With PBEsol, we obtain for a-Pt2Al3 (generated by melt quenching) (remark: a learned potential made the glass) a typical Pt–Pt nearest-neighbor distance of 2.86 Å, a typical nearest-neighbour distance from Pt to Al of 2.48 Å and a typical Al–Al nearest-neighbor distance of 2.73 Å.
With PBEsol, we obtain for randomly placed Pt vacancies in PtSi (platinum silicide) [No. 62] (3.0 defects per 100 lattice sites, i.e. 6% of the Pt sublattice) (remark: the perfect host distorts too) a typical Pt–Pt nearest-neighbor distance of 2.85 Å, a typical nearest-neighbor distance from Pt to Si of 2.41 Å and a typical Si–Si nearest-neighbor distance of 2.82 Å.